{"compound": "La2Pt3Ge4Si", "space_group": "P-4m2", "method": "r²SCAN", "E_form [eV atom⁻¹]": -0.89}